Simulation summary

Crystal & Space group & Case & Method & Remark & Result \\
\hline
orthorhombic AuCuSn8 & C222 & -1% strain applied along the [100] axis & PBEsol & - & mean density of states in a window of roughly ±0.2 eV centred on E_F 0.448 states/eV per atom; E_strained − E_unstrained 0.569 meV atom⁻¹; uniaxial stress (tension positive) -0.541 GPa \\
Rh2AgCu3 & Pm & - & MACE-MPA-0 (machine-learned potential) & without LO-TO splitting & highest-frequency Γ mode without LO–TO splitting 213 1/cm \\
Be3MnCoZn3 & P-4m2 & +3% shear strain between [110] and [001] & LDA & - & mean density of states in a window of roughly ±0.2 eV centred on E_F 0.496 states/eV per atom; degree of spin polarisation around E_F 12.41 %; largest atomic spin magnetic moment 1.602 μ_B; E_strained − E_unstrained 3.059 meV atom⁻¹; shear component of the stress tensor 3.231 GPa \\
orthorhombic Ti2GaAl & Cmmm & (100)-plane biaxial strain: -1.5% & PBE & - & mean density of states in a window of roughly ±0.2 eV centred on E_F 0.827 states/eV per atom; mean carrier speed at the Fermi energy 3.266 10⁵ m/s; E_strained − E_unstrained 5.260 meV atom⁻¹; direction-averaged in-plane stress σ_ip (positive for tension) -3.343 GPa \\
AgTaO3 & Pm-3m & -3% biaxial strain in the (001) plane, other dimensions held & PBE & - & computed E_g 1.82 eV \\
orthorhombic KO3Cl & Pnma & - & LDA & doubtful & harmonic mean of the directional hole effective masses 7.485 m_e \\
cubic NiGeAs & F-43m & - & r2SCAN & - & volume 16.0 A^3/atom \\
rutile-type WO2 & - & - & PBE & - & mean density of states in a window of roughly ±0.2 eV centred on E_F 0.279 states/eV per atom \\
tetragonal Co2PtPdSi2 & P-4m2 & - & PBE & - & volume 13.9 A^3/atom \\
tetragonal MgHg4S5 & I-4 & +1.5% strain applied along the [110] axis & r2SCAN & - & volume 25.4 A^3/atom \\
monoclinic Ga2In2AsSb3 & Pm & (100)-plane biaxial strain: -3% & r2SCAN & - & E_strained − E_unstrained 20.55 meV atom⁻¹; direction-averaged in-plane stress σ_ip (positive for tension) -3.732 GPa \\
tetragonal SrSnZr2O6 & P4/mmm & at 4 GPa & PBEsol & - & volume 13.7 A^3/atom \\